DFT results

hexagonal ScZnIn (10$\bar{1}$0) (space group P$\bar{6}$2m), d$_{slab}$ = 19.7 Å
functional: r2SCAN+SOC
density of states within about 0.2 eV of the Fermi energy: 0.676 states/eV per atom

Pd5Sn (space group C2/m), (110) surface, 10.8 Å film
functional: rev-vdW-DF2
density of states within about 0.2 eV of the Fermi energy: 0.825 states/eV per atom

monoclinic V$_{6}$Mo (100) (space group C2/m), d$_{slab}$ = 8.9 Å
functional: DFT-PBEsol
density of states within about 0.2 eV of the Fermi energy: 1.402 states/eV per atom

Sc4PtAu2Zn (space group R-3m)
functional: hybrid DFT (HSE06)
density of states within about 0.2 eV of the Fermi energy: 0.462 states/eV per atom

MgIn$_{3}$Sn$_{2}$, thin film exposing the (010) face, ~14 Å thick, indexed on the ordered crystal's axes, outermost Sn replaced by Sb
functional: hybrid DFT (HSE06)
remark: doubtful
density of states within about 0.2 eV of the Fermi energy: 0.315 states/eV per atom

monoclinic MnBSi (010) (space group P2$_{1}$/m), d$_{slab}$ = 4.3 Å
functional: DFT (r2SCAN)
remark: doubtful
density of states within about 0.2 eV of the Fermi energy: 0.397 states/eV per atom
spin polarization around the Fermi energy: -50.25 %
max. atomic spin moment m$_{s}$: 2.973 μ_B

orthorhombic TeSe (010) (space group P2$_{1}$2$_{1}$2$_{1}$), d$_{slab}$ = 9.9 Å
functional: TASK
density of states within about 0.2 eV of the Fermi energy: 0.231 states/eV per atom

tetragonal LaRuGe (100) (space group P4/nmm), d$_{slab}$ = 4.3 Å
functional: DFT (r2SCAN)
density of states within about 0.2 eV of the Fermi energy: 0.970 states/eV per atom

YZr3 (space group P63/mmc), (0001) surface, 5.2 Å film
functional: DFT-PBEsol
density of states within about 0.2 eV of the Fermi energy: 1.570 states/eV per atom

hexagonal TiSe (11$\bar{2}$0) (space group P$\bar{6}$m2), d$_{slab}$ = 8.4 Å
functional: r2SCAN-L
density of states within about 0.2 eV of the Fermi energy: 0.689 states/eV per atom

Nb3MoRu2 (space group Cmmm), (100) surface, 8.9 Å film
functional: DFT (r2SCAN)
density of states within about 0.2 eV of the Fermi energy: 0.816 states/eV per atom

tetragonal WPd$_{5}$Cu$_{4}$ (101) (space group P4/mmm), d$_{slab}$ = 11.0 Å
functional: r2SCAN+SOC
density of states within about 0.2 eV of the Fermi energy: 0.594 states/eV per atom

Zr6CuTe2 (space group P-62m), (10-10) surface, 6.6 Å film
functional: hybrid DFT (HSE06)
density of states within about 0.2 eV of the Fermi energy: 0.822 states/eV per atom

Mg4LaIr2 (space group P42/mnm), (100) surface, 4.2 Å film
functional: DFT (r2SCAN)
density of states within about 0.2 eV of the Fermi energy: 0.579 states/eV per atom

tetragonal Hf$_{4}$CuZn (110) (space group P4/mmm), d$_{slab}$ = 4.5 Å
functional: TM
density of states within about 0.2 eV of the Fermi energy: 1.315 states/eV per atom

Ti3Rh4Au (space group R-3m)
functional: hybrid DFT (HSE06)
density of states within about 0.2 eV of the Fermi energy: 0.403 states/eV per atom